According to HISS, V_O with added N near the a-SiO₂/a-InGaZnO₄ interface (model 2) (1.8 Å into the amorphous SiO2 from interface 2) (remark: one site in one model; not checked against measurements) has a binding energy of N relative to a free N atom (positive if bound), charge state +2 before and after binding of 0.94 eV, a binding energy of N relative to a free N atom (positive if bound), charge state +1 before and after binding of 3.39 eV, a binding energy of N relative to a free N atom (positive if bound), charge state 0 before and after binding of 4.40 eV, a detachment energy of nitrogen as a free atom when the Fermi level lies at the valence band edge of amorphous InGaZnO₄ of 1.97 eV, an energy gain on capture of a free N atom (positive if bound), Fermi level at the centre of the a-InGaZnO₄ gap of 1.21 eV and a detachment energy of nitrogen as a free atom when the Fermi level lies at the conduction band edge of amorphous InGaZnO₄ of 5.14 eV.
According to hybrid DFT (HSE06), V_O–N complex near the a-Al₂O₃/a-InGaZnO₄ interface (2.4 Å into the amorphous InGaZnO4 from interface 1) (remark: one site in one model; a nearby site is lower; a lower state of another sort isn't counted; a lower structure may be missing; includes a wider rearrangement of the stack; its depth differs with its charge; not checked against measurements) has a detachment energy of nitrogen as a free atom when the Fermi level lies at the valence band edge of amorphous InGaZnO₄ of 4.41 eV and an energy gain on capture of a free N atom (positive if bound), Fermi level at the centre of the a-InGaZnO₄ gap of 3.10 eV.
According to hybrid DFT (HSE06), an O vacancy with added N near the interface of amorphous HfO2 on amorphous InGa3Zn2O8 (0.1 Å into the amorphous HfO2 from interface 2) (remark: one site in one model; the defect moves or rebonds away from this site; a lower structure may be missing; includes a wider rearrangement of the stack; not checked against measurements) has a binding energy of N relative to a free N atom (positive if bound), charge state +2 before and after binding of 1.73 eV.
According to HISS, V_O–N complex near the a-HfO₂/a-In₃GaZn₂O₈ interface (0.0 Å into the amorphous HfO2 from interface 2) (remark: one site in one model; not checked against measurements) has a binding energy of N relative to a free N atom (positive if bound), charge state 0 before and after binding of 4.03 eV.
According to hybrid DFT (HSE06), an O vacancy with added N near the interface of amorphous Al2O3 on amorphous InGa3Zn2O8 (4.9 Å into the amorphous InGa3Zn2O8 from interface 1) (remark: one site in one model; not checked against measurements) has a binding energy of N relative to a free N atom (positive if bound), charge state +1 before and after binding of 3.26 eV, a binding energy of N relative to a free N atom (positive if bound), charge state 0 before and after binding of 3.90 eV and a detachment energy of nitrogen as a free atom when the Fermi level lies at the conduction band edge of amorphous InGa₃Zn₂O₈ of 4.25 eV.